1. orthorhombic nickel monosilicide (Pnma, orthorhombic), Br at a vacancy trap on the Ni sublattice: r2SCAN+rVV10 on rescaled r2SCAN geometries (remark: not checked against measurements; the small cell strains the interstitial, raising its energy) log₁₀(N_vac/N_host) for a trapped Br fraction of 0.5 at T = 100 °C -28.5, log₁₀(N_vac/N_host) for a trapped Br fraction of 0.5 at T = 400 °C -16.0, log₁₀(N_vac/N_host) for a trapped Br fraction of 0.5 at T = 800 °C -10.2